DFT results

Li5NCl2 in Immm
functional: PBEsol
formation energy: -1.16 eV per atom